formula & system & theory & remark & result \\
\hline
bare Ru(0001) & bis(ethylcyclopentadienyl)ruthenium adsorbed on a full inhibitor layer of imidazole (bound by imidazole → C3H3N2* + ½ H2; 4.4 per nm²), 1.57 nm² cell & transition-state theory on optB88-vdW//r2SCAN+rVV10 & not checked against measurements; with estimated vibrations & base-10 logarithm of the rate constant for desorption of the intact molecule in s⁻¹ at 150 °C 8.2; base-10 logarithm of the rate constant for desorption of the intact molecule in s⁻¹ at 250 °C 10.1; base-10 logarithm of the rate constant for desorption of the intact molecule in s⁻¹ at 350 °C 11.4 \\
chlorinated monoclinic HfO$_{2}$($\bar{1}$11) slab with a terminal Cl density of 2.3 nm⁻² and a bridging Cl density of 6.9 nm⁻² & reaction Cl* + Hf(OtBu)4 → OtBu* + HfCl(OtBu)3 (Hf(OtBu)4 = tetrakis(tert-butoxo)hafnium), A = 1.31 nm² per cell & rev-vdW-DF2//r2SCAN+rVV10 & r2SCAN+rVV10 missed its lab check on barriers; a higher saddle may lie on the way; crowded by its periodic images; includes the strain of a crowded layer & ΔE‡ (from the adsorbed state) 2.20 eV; transition-state energy relative to the separated reactants 1.33 eV \\
bare Co(0001) surface & dicarbonyl(cyclopentadienyl)cobalt adsorbed on a full inhibitor layer of acetylacetone (enol) (bound by Hacac → C5H7O2* + ½ H2; 2.7 per nm²), less one molecule per cell,, in-plane cell area 1.47 nm², pressure of the gas 10 Pa & transition-state theory on rev-vdW-DF2//r2SCAN+rVV10 & not checked against measurements; with estimated vibrations & log10 of the equilibrium fractional coverage by the intact molecule at 250 °C, ignoring reactions 0.0 \\
clean TiN(100) & reaction [C2H5S2]* + MoCl5 → Cl* + [C2H5S2]MoCl4* at a full inhibitor layer of 1,2-ethanedithiol (bound by ethanedithiol → C2H5S2* + ½ H2; 3.4 per nm²), in-plane cell area 1.78 nm², pressure of the gas 10 Pa & transition-state theory on optB88-vdW//r2SCAN+rVV10 & not checked against measurements; its electronic state is in doubt; the adsorbed precursor is ionized, so this holds only at about one per cell; the product can fall back, so it assumes a further step that takes 1 s; the reference layer relaxed to a lower form; with estimated vibrations & log₁₀ of the net reaction rate per surface site (s⁻¹) at 250 °C, side reactions ignored -2.6; log₁₀ of the net reaction rate per surface site (s⁻¹) at 400 °C, side reactions ignored -3.3; log₁₀ of the net reaction rate per surface site (s⁻¹) at 550 °C, side reactions ignored -5.3 \\
a-SiO$_{2}$ with a surface OH coverage of 4.1 per nm² & reaction O-H* + Mn(iPr-amd)2 → O-Mn(iPr-amd)* + HiPr-amd (Mn(iPr-amd)2 = bis(N,N'-diisopropylacetamidinato)manganese) at a full inhibitor layer of (dimethylamino)trimethylsilane (bound by SiMe3(NMe2) + H* → SiC3H9* + C2H7N; 2.8 per nm²), in-plane cell area 1.45 nm², pressure of the gas 10 Pa & transition-state theory on rev-vdW-DF2//r2SCAN+rVV10 & not checked against measurements; a higher saddle may lie on the way; one patch of a glass that a learned potential made; the slab has a lower form; with estimated vibrations & log₁₀ of the net reaction rate per surface site (s⁻¹) at 150 °C, side reactions ignored -38.5; log₁₀ of the net reaction rate per surface site (s⁻¹) at 250 °C, side reactions ignored -32.4; log₁₀ of the net reaction rate per surface site (s⁻¹) at 350 °C, side reactions ignored -28.3 \\
bare Cu(111) surface & reaction NiCp2 → C10H9Ni* + H* (by C-H scission; NiCp2 = bis(cyclopentadienyl)nickel) at a full inhibitor layer of aniline (bound by aniline → C6H6N* + ½ H2; 5.4 per nm²), in-plane cell area 1.48 nm², pressure of the gas 10 Pa & transition-state theory on rev-vdW-DF2//r2SCAN+rVV10 & not checked against measurements; a surface atom is drawn up, over an unknown barrier; from a constrained structure, not a true saddle; its electronic state is in doubt; with estimated vibrations & Arrhenius activation energy at 250 °C, relative to the adsorbed state 2.85 eV; common logarithm of the forward reaction rate coefficient (per second, from the adsorbed state) at 250 °C -14.3; decadic logarithm of the reaction probability per incident molecule at 250 °C -28.5 \\
bare W(110) & reaction [C4H9S]* + MoO2Br2 → Br* + [C4H9S]MoO2Br* at a full inhibitor layer of butanethiol (bound by BuSH → C4H9S* + ½ H2; 6.1 per nm²), less one molecule per cell,, 1.48 nm² cell & rev-vdW-DF2//r2SCAN+rVV10 & not checked against measurements; the reference layer relaxed to a lower form; the top may be a constrained point on the way into the layer & transition-state energy relative to the separated reactants -0.17 eV \\